First-principles data

[r2SCAN+rVV10 with HSE06 band edges] bilayer with GaS on top of In2Se3-up: conduction band step from In2Se3-up to GaS = 1.80 eV
[r2SCAN+rVV10 with HSE06 band edges] bilayer with PtS2 on top of PtSSe: conduction band step from PtSSe to PtS2 = -0.290 eV
[r2SCAN+rVV10 with HSE06 band edges] bilayer with WSi2N4 on top of WSe2: conduction band step from WSe2 to WSi2N4 = 0.518 eV
[r2SCAN+rVV10 with HSE06 band edges] Mo0.25W0.75Te2 on MoSTe: conduction band step from MoSTe to Mo0.25W0.75Te2 = -0.319 eV
[r2SCAN+rVV10 with HSE06 band edges] ZrSe2 on WS2: conduction band step from WS2 to ZrSe2 = -1.09 eV
[r2SCAN+rVV10 with HSE06 band edges] bilayer with PtTe2 on top of ZrSeS (remark: unreliable, as it has next to no gap): conduction band step from ZrSeS to PtTe2 = 0.660 eV
[r2SCAN+rVV10 with HSE06 band edges] MgCl2 on SnS2: conduction band step from SnS2 to MgCl2 = 3.17 eV
[r2SCAN+rVV10 with HSE06 band edges] bilayer with HfSe2 on top of HfSSe: conduction band step from HfSSe to HfSe2 = 0.0465 eV
[r2SCAN+rVV10 with HSE06 band edges] Mo0.25W0.75S2 on MoSTe: conduction band step from MoSTe to Mo0.25W0.75S2 = -0.605 eV
[r2SCAN+rVV10 with HSE06 band edges] BN on arsenene: conduction band step from arsenene to BN = 2.44 eV
[r2SCAN+rVV10 with HSE06 band edges] bilayer with PtSSe on top of Mo0.5W0.5Se2: conduction band step from Mo0.5W0.5Se2 to PtSSe = -0.186 eV
[r2SCAN+rVV10 with HSE06 band edges] Mo0.75W0.25S2 on WSeS: conduction band step from WSeS to Mo0.75W0.25S2 = -0.0732 eV
[r2SCAN+rVV10 with HSE06 band edges] BiI3 on HfNBr: conduction band step from HfNBr to BiI3 = -0.622 eV
[r2SCAN+rVV10 with HSE06 band edges] bilayer with MoO3 on top of PbI2 (remark: unreliable, as it has next to no gap): conduction band step from PbI2 to MoO3 = -1.87 eV
[r2SCAN+rVV10 with HSE06 band edges] bilayer with MoSe2 on top of MoSi2N4: conduction band step from MoSi2N4 to MoSe2 = -0.206 eV
[r2SCAN+rVV10 with HSE06 band edges] WTeSe on MoS2: conduction band step from MoS2 to WTeSe = 0.245 eV